Computed values

Within transition-state theory on ωB97M-V//r2SCAN+rVV10, the reaction C2H5* + H* → C2H6(g) (recombinative desorption) at two bonded surface atoms (Ga-C2H5 and N-H) on otherwise uncovered (112̄0) surface of GaN (1.14 nm² cell) (remark: r2SCAN+rVV10 missed its lab check on barriers) is found to have a log10(k/s⁻¹) at 700 °C of 2.1, a log10(k/s⁻¹) at 900 °C of 4.1 and a log10(k/s⁻¹) at 1100 °C of 5.4.